Computed values

rVV10 run on 1T-Se2Ta, -0.8% uniaxial deformation along [11-20] finished: density of states within about 0.2 eV of the Fermi level = 0.545 states/eV per atom, mean Fermi velocity = 5.016 10⁵ m/s, energy relative to the unstrained cell = 0.524 meV/atom, uniaxial stress, positive in tension = -0.961 GPa
DFT (LDA) run on Fe2Si [P-3m1, No. 164] finished: density of states within about 0.2 eV of the Fermi level = 0.692 states/eV per atom, spin polarisation near the Fermi level = 31.88 %, largest spin moment on one atom = 2.359 μB
DFT (LDA) run on trigonal BaSi2 [P-3m1, No. 164], at a pressure of 4 GPa (remark: doubtful) finished: density of states within about 0.2 eV of the Fermi level = 0.380 states/eV per atom
AM05 run on Ag2Au [I4/mmm] finished: density of states within about 0.2 eV of the Fermi level = 0.283 states/eV per atom, mean Fermi velocity = 11.62 10⁵ m/s
rMS-RPBEl run on Mn3Ni [Pm-3m, No. 221] (remark: doubtful) finished: density of states within about 0.2 eV of the Fermi level = 1.208 states/eV per atom, mean Fermi velocity = 2.933 10⁵ m/s
MS-B86bl run on Ca2CuO3 [Immm, No. 71], at the lattice parameters of Sr2CuO3 finished: density of states within about 0.2 eV of the Fermi level = 0.129 states/eV per atom
rMS-RPBEl run on Ga3InP2Sb2 [P3m1, No. 156], +1.5% biaxial strain parallel to (0001) finished: density of states within about 0.2 eV of the Fermi level = 0.038 states/eV per atom
r2SCAN+SOC run on C3Hf2NNb2 [Pmmm, No. 47] finished: density of states within about 0.2 eV of the Fermi level = 0.226 states/eV per atom